Simulation summary

Task: estimate the revTPSS result for LiN2Ta (space group I-42d, No. 122).
Answer: atomic volume 12.9 Å3/atom